First-principles data

When HfTi$_{3}$C$_{2}$N$_{2}$ in Cmmm, no. 65 is calculated with GFN1-xTB (tight binding), the arithmetic mean of the Voigt and Reuss shear moduli is 125.1 GPa, the Hill-averaged Young's modulus is 315.7 GPa, the Hill-averaged Poisson ratio is 0.262, the polycrystalline longitudinal elastic wave velocity v$_{l}$ is 7.057 km s⁻¹, the transverse wave speed c$_{T}$ in a polycrystalline solid is 4.010 km s⁻¹ and the elastic-constant Debye temperature T$_{D}$ is 616.5 K.